Computed values

| compound | symmetry | case | method | quadrupole coupling eQVzz/h of ⁶⁹Ga [MHz] | net spin on the atom (in its Voronoi cell) [electrons] |
|---|---|---|---|---|---|
| wurtzite gallium nitride | P6_3mc | Mn-F pair (Mn_Ga–F_i), charge 0, spin 3/2, about Cs symmetry, nucleus: Ga with 4 N at 1.93 to 1.94 Å, 3.26 Å from the atom with the most spin, mean of 2 alike | r²SCAN on HSE06 geometries | 4.24 | 0.010 |
| monoclinic gallium oxide | - | Fe-Ge pair (Fe_Ga–Ge_Ga), charge +1, spin 5/2, on the Ga site with 4 O at a mean 1.84 Å and the Ga site with 6 O at a mean 2.00 Å, about C1 symmetry, nucleus: Ga with 4 O at 1.83 to 1.86 Å, 3.28 Å from the atom with the most spin | PBEsol on HSE06 geometries | 13.9 | 0.010 |